First-principles data

transition-state theory on r2SCAN+rVV10 run on clean (110) surface of molybdenum, MoO2Cl2 adsorbed on a full inhibitor layer of hexanethiol (bound by HexSH → C6H13* + S* + ½ H2; 2.6 per nm²), less one molecule per cell,, surface cell area 1.54 nm² (remark: not checked against measurements; the inhibitors move aside, over an unknown barrier; with estimated vibrations) finished: Arrhenius activation energy for molecular desorption (400 °C) = 4.53 eV, log₁₀ of the Arrhenius prefactor for desorption of the intact molecule, in s⁻¹, at 400 °C = 18.2, log10 of the molecular desorption rate constant in s⁻¹ at 250 °C = -25.5, log10 of the molecular desorption rate constant in s⁻¹ at 400 °C = -15.8, log10 of the molecular desorption rate constant in s⁻¹ at 550 °C = -9.6
transition-state theory on r2SCAN+rVV10 run on amorphous WO3 with 4.1 OH per nm² (a model of tungsten's native oxide), Mo(CO)6 adsorbed, 1.46 nm² cell (remark: not checked against measurements; one patch of a glass that a learned potential made) finished: Arrhenius activation energy for molecular desorption (250 °C) = 0.51 eV, log₁₀ of the Arrhenius prefactor for desorption of the intact molecule, in s⁻¹, at 250 °C = 16.7, log10 of the molecular desorption rate constant in s⁻¹ at 150 °C = 10.6, log10 of the molecular desorption rate constant in s⁻¹ at 250 °C = 11.8, log10 of the molecular desorption rate constant in s⁻¹ at 350 °C = 12.6, log10 of the molecular desorption rate constant in s⁻¹ at 450 °C = 13.1
transition-state theory on rev-vdW-DF2//r2SCAN+rVV10 run on bare TiN(100) slab, 1-octanethiol adsorbed, surface cell area 1.78 nm² (remark: not checked against measurements) finished: Arrhenius activation energy for molecular desorption (250 °C) = 1.24 eV, log10 of the molecular desorption rate constant in s⁻¹ at 150 °C = 4.6, log10 of the molecular desorption rate constant in s⁻¹ at 250 °C = 7.5, log10 of the molecular desorption rate constant in s⁻¹ at 350 °C = 9.4, log10 of the molecular desorption rate constant in s⁻¹ at 450 °C = 10.8
transition-state theory on HSE06-D3(BJ)//r2SCAN+rVV10 run on beta-Si3N4 (0001) with 6.0 OH and 6.0 NH groups per nm², bis(ethylcyclopentadienyl)ruthenium adsorbed on a full inhibitor layer of (dimethylamino)trimethylsilane (bound by SiMe3(NMe2) + H* → SiC3H9* + C2H7N; 2.0 per nm²), less one molecule per cell,, surface cell area 1.50 nm² (remark: not checked against measurements; the slab has a lower form; with estimated vibrations) finished: Arrhenius activation energy for molecular desorption (250 °C) = 1.06 eV, log10 of the molecular desorption rate constant in s⁻¹ at 150 °C = 5.6, log10 of the molecular desorption rate constant in s⁻¹ at 250 °C = 8.1, log10 of the molecular desorption rate constant in s⁻¹ at 350 °C = 9.7
transition-state theory on ωB97M-V//r2SCAN+rVV10 run on non-crystalline SiO2 with 4.1 surface OH groups per square nanometer, tricarbonyl(2,3-dimethylbutadiene)ruthenium adsorbed on a full inhibitor layer of trimethoxy(propyl)silane (bound by Si(nPr)(OMe)3 + H* → SiC5H13O2* + CH4O; 2.8 per nm²), less one molecule per cell,, surface cell area 1.45 nm² (remark: not checked against measurements; one patch of a glass that a learned potential made; the slab has a lower form; with estimated vibrations) finished: Arrhenius activation energy for molecular desorption (250 °C) = 0.81 eV, log10 of the molecular desorption rate constant in s⁻¹ at 150 °C = 8.7, log10 of the molecular desorption rate constant in s⁻¹ at 250 °C = 10.6, log10 of the molecular desorption rate constant in s⁻¹ at 350 °C = 11.9
transition-state theory on HSE06-D3(BJ)//r2SCAN+rVV10 run on non-crystalline Al2O3 with 7.2 surface OH groups per square nanometer, MoO2Cl2 adsorbed on a full inhibitor layer of butyltrihydroxysilane (bound by Si(nBu)(OH)3 + OH* → SiC4H11O3* + H2O; 3.6 per nm²), surface cell area 1.11 nm² (remark: not checked against measurements; one patch of a glass that a learned potential made; the slab has a lower form; with estimated vibrations) finished: Arrhenius activation energy for molecular desorption (400 °C) = 0.75 eV, log10 of the molecular desorption rate constant in s⁻¹ at 250 °C = 10.0, log10 of the molecular desorption rate constant in s⁻¹ at 400 °C = 11.6, log10 of the molecular desorption rate constant in s⁻¹ at 550 °C = 12.6
transition-state theory on optB88-vdW//r2SCAN+rVV10 run on clean (0001) surface of ruthenium, (cyclopentadienyl)tris(dimethylamido)hafnium adsorbed on a full inhibitor layer of 3-hexyne (bound by hexyne → C6H9* + ½ H2; 3.2 per nm²), surface cell area 1.57 nm² (remark: not checked against measurements; with estimated vibrations) finished: Arrhenius activation energy for molecular desorption (250 °C) = 0.92 eV, log10 of the molecular desorption rate constant in s⁻¹ at 150 °C = 8.1, log10 of the molecular desorption rate constant in s⁻¹ at 250 °C = 10.2, log10 of the molecular desorption rate constant in s⁻¹ at 350 °C = 11.6
transition-state theory on rev-vdW-DF2//r2SCAN+rVV10 run on clean (110) surface of tungsten, bis(cyclopentadienyl)dihydridomolybdenum adsorbed on a full inhibitor layer of butanethiol (bound by BuSH → C4H9* + S* + ½ H2; 2.7 per nm²), surface cell area 1.48 nm² (remark: not checked against measurements; with estimated vibrations) finished: Arrhenius activation energy for molecular desorption (250 °C) = 0.53 eV, log10 of the molecular desorption rate constant in s⁻¹ at 150 °C = 10.7, log10 of the molecular desorption rate constant in s⁻¹ at 250 °C = 12.0, log10 of the molecular desorption rate constant in s⁻¹ at 350 °C = 12.8
transition-state theory on HSE06-D3(BJ)//r2SCAN+rVV10 run on non-crystalline TiO2 with 4.1 surface OH groups per square nanometer, tetrakis(dimethylamido)hafnium adsorbed on a full inhibitor layer of bis(dimethylamino)dimethylsilane (bound by SiMe2(NMe2)2 + H* → SiC4H12N* + C2H7N; 2.0 per nm²), surface cell area 1.46 nm² (remark: not checked against measurements; one patch of a glass that a learned potential made; with estimated vibrations) finished: Arrhenius activation energy for molecular desorption (250 °C) = 0.90 eV, log10 of the molecular desorption rate constant in s⁻¹ at 150 °C = 8.4, log10 of the molecular desorption rate constant in s⁻¹ at 250 °C = 10.5, log10 of the molecular desorption rate constant in s⁻¹ at 350 °C = 11.8
transition-state theory on ωB97M-V//r2SCAN+rVV10 run on non-crystalline HfO2 with 6.7 surface OH groups per square nanometer, bis(cyclopentadienyl)dimethylhafnium adsorbed on a full inhibitor layer of acetic acid (bound by AcOH + OH* → C2H3O2* + H2O; 6.7 per nm²), less one molecule per cell,, surface cell area 1.19 nm² (remark: not checked against measurements; one patch of a glass that a learned potential made; with estimated vibrations) finished: Arrhenius activation energy for molecular desorption (250 °C) = 0.74 eV, log10 of the molecular desorption rate constant in s⁻¹ at 150 °C = 8.9, log10 of the molecular desorption rate constant in s⁻¹ at 250 °C = 10.6, log10 of the molecular desorption rate constant in s⁻¹ at 350 °C = 11.8
transition-state theory on rev-vdW-DF2//r2SCAN+rVV10 run on clean (111) surface of copper, bis(tert-butylimido)bis(dimethylamido)molybdenum adsorbed, surface cell area 1.48 nm² (remark: this method missed its lab check on desorption) finished: Arrhenius activation energy for molecular desorption (250 °C) = 1.18 eV, log10 of the molecular desorption rate constant in s⁻¹ at 150 °C = 8.6, log10 of the molecular desorption rate constant in s⁻¹ at 250 °C = 11.3
transition-state theory on rev-vdW-DF2//r2SCAN+rVV10 run on amorphous MoO3 with 4.1 OH/nm² (model of the native oxide on Mo), tricarbonyl(trimethylenemethane)ruthenium adsorbed on a full inhibitor layer of (dimethylamino)trimethylsilane (bound by SiMe3(NMe2) + H* → SiC3H9* + C2H7N; 2.7 per nm²), less one molecule per cell,, surface cell area 1.46 nm² (remark: not checked against measurements; a structure isn't fully relaxed; one patch of a glass that a learned potential made; with estimated vibrations) finished: Arrhenius activation energy for molecular desorption (250 °C) = 0.64 eV, log10 of the molecular desorption rate constant in s⁻¹ at 150 °C = 10.0, log10 of the molecular desorption rate constant in s⁻¹ at 250 °C = 11.4, log10 of the molecular desorption rate constant in s⁻¹ at 350 °C = 12.4